Calculated properties

ωB97M-V//ωB97X-D3(BJ) gives gaseous Mo(CO)2(PH3)⁻ (anion of: dicarbonyl(phosphine)molybdenum) a ground-state spin multiplicity of 2. scalar-relativistic CCSD(T) predicts that an isolated pair of neutral Li and Ta atoms (lowest electronic state found, spin-unrestricted) (remark: unlike r2SCAN's) has a net number of unpaired spins (0.4 Å apart) of 0.00 and a net number of unpaired spins (1.6 Å apart) of 0.00. DFT-PBEsol predicts that polar orthorhombic HfO₂ (space group 29) with cation-site Sr at 3.12% and compensating O vacancies on 1.56% of the O sublattice ((001) film with εxx = εyy = +1% in the film plane, one Hf₃₁SrO₆₃ SQS supercell, homogeneous reversal, former spacer layers carrying the polarization afterwards and former polar layers acting as spacers) (remark: not checked against measurements) has a switching barrier of 29.7 meV per formula unit, an energy of the reversed state relative to the start, with the dopants left in place of 17.0 meV per formula unit and a spontaneous polarization (half the charge switched along c) of 46.6 μC/cm². HSE06-D3(BJ)//r²SCAN+rVV10 gives the reaction SiH3Cl → SiH3* + Cl* on bare Si0.5Ge0.5(100), with buckled dimers (p(2×2)) (1.22 nm² cell) (remark: not checked against measurements; one random arrangement of the alloy) a reaction energy (from the separated reactants to the adsorbed products) of -1.76 eV. RPBE//r²SCAN+rVV10 gives the removal of one surface atom as TiO2(g) on TiN(100), starting from the clean surface, with 11.2 N per nm² each exchanged for 2 O (surface unit cell of 0.71 nm²) (remark: not checked against measurements; a rebuilt layer, which a real surface needn't reach; an upper bound) a removal energy (at the easiest site found, with any ligands taken from the surface) of 6.10 eV. transition-state theory on HSE06-D3(BJ)//r²SCAN+rVV10 predicts that tricarbonyl(cycloheptatriene)molybdenum adsorbed on a full inhibitor layer of acetic acid (bound by AcOH + OH* → C2H3O2* + H2O; 5.4 per nm²) on amorphous Al₂O₃ film surface with an areal OH density of 7.2/nm² (in-plane cell area 1.11 nm², pressure of the gas 10 Pa) (remark: not checked against measurements; one patch of a glass that a learned potential made; the reference layer relaxed to a lower form; the slab has a lower form; with estimated vibrations) has a log10 of the equilibrium fractional coverage by the intact molecule, ignoring reactions (250 °C) of -8.0. DFT-r2SCAN predicts that polar orthorhombic (Pca21) ZrO2 with Gd on 6.25% of the cation sites and compensating vacancies on 1.56% of the O sites ((001) film at +1% biaxial strain, one quasi-random Zr30Gd2O63 cell, uniform polarization reversal through the tetragonal structure) (remark: the same calculation in r2SCAN+rVV10 missed its lab check; real films switch at far lower fields) has an intrinsic coercive field from the path's steepest slope (forward) of 5.8 MV/cm and an intrinsic coercive field from the path's steepest slope (backward) of 4.2 MV/cm. DFT-r2SCAN predicts that Nb₅Ni₄P₄ (space group I4/m) (r2SCAN-relaxed structure) has a ballistic conductance per area (across the (001) plane) of 0.351 ×10¹⁵ S/m², a ballistic conductance per area (across the (100) plane) of 0.307 ×10¹⁵ S/m², a ballistic conductance per area (across the (110) plane) of 0.312 ×10¹⁵ S/m², a ballistic conductance per area (across the (101) plane) of 0.345 ×10¹⁵ S/m² and a ballistic conductance per area (across the (111) plane) of 0.339 ×10¹⁵ S/m².